Simulation summary

DFT (PBEsol) run on InAl₅P₂As₄ [#25], O_{P} center (next to 4 Al), 1 in 4 finished: unit-cell parameter a = 3.979 Å, cell length b = 3.990 Å, lattice parameter c = 16.46 Å, mean dopant–neighbour distance over the 4 closest atoms = 2.055 Å, atomic volume change ΔΩ/Ω_0 = -4.565 %
DFT (PBE) run on Hf₂Ta₃C₅ [#139] finished: unit-cell parameter a = 3.213 Å, lattice parameter c = 22.68 Å, ρ_calc = 13.62 g/cm³, mean NN distance = 2.237 Å, minimum interatomic distance = 2.221 Å